tetragonal AgGa₂AsSe₂ (space group No. 119), neutral Ga vacancy, at the Ga-rich extreme by r2SCAN+rVV10 => formation energy E_f 2.76 eV
trigonal SrGeTeO₆ (space group No. 149), neutral O vacancy, at the O-rich extreme by r2SCAN meta-GGA => formation energy E_f 3.09 eV
hexagonal CdHf₄N₃ (space group No. 194), neutral N vacancy, at the N-rich extreme by r2SCAN meta-GGA => formation energy E_f 3.56 eV
monoclinic Li₄Ni₃Sn₃Sb₂O₁₆ (space group No. 8), neutral O vacancy, at the O-rich extreme by r2SCAN+U => formation energy E_f 3.48 eV
monoclinic Ti₅MoN₆ (space group No. 12), neutral N vacancy, at the N-rich extreme by r2SCAN meta-GGA => formation energy E_f 2.43 eV
monoclinic In₃AlN₄ (space group No. 8), neutral N vacancy, at the N-rich extreme by r2SCAN meta-GGA => formation energy E_f 0.62 eV
tetragonal MgTaN₂ (space group No. 141), neutral Mg vacancy, at the Mg-rich extreme by r2SCAN meta-GGA => formation energy E_f 1.61 eV
tetragonal ScPt₂In₇ (space group No. 139), neutral In vacancy, at the In-rich extreme by r2SCAN meta-GGA => formation energy E_f 0.91 eV
monoclinic Zn₂Si₂As₃P (space group No. 5), neutral Zn vacancy, at the Zn-rich extreme by r2SCAN+rVV10 => formation energy E_f 2.70 eV
Y2SiS (space group Cmcm), neutral S vacancy, S-rich by r2SCAN meta-GGA => formation energy E_f 4.80 eV
Cs2TaNiTe4 (space group C2/c), neutral Ta vacancy, Ta-rich by r2SCAN+rVV10 => formation energy E_f 2.22 eV
hexagonal V₂InN (space group No. 194), neutral In vacancy, at the In-rich extreme by r2SCAN meta-GGA => formation energy E_f 1.69 eV
rhombohedral Sc₂GeTe₄ (space group No. 166), neutral Te vacancy, at the Te-rich extreme by r2SCAN+rVV10 => formation energy E_f 2.65 eV
monoclinic NiTeO₄ (space group No. 14), neutral O vacancy, at the O-rich extreme by r2SCAN+U => formation energy E_f 1.96 eV
orthorhombic CaIrCu (space group No. 74), neutral Cu vacancy, at the Cu-rich extreme by r2SCAN meta-GGA => formation energy E_f 1.20 eV
orthorhombic TiV₂O₄ (space group No. 65), neutral O vacancy, at the O-rich extreme by r2SCAN+U => formation energy E_f 5.98 eV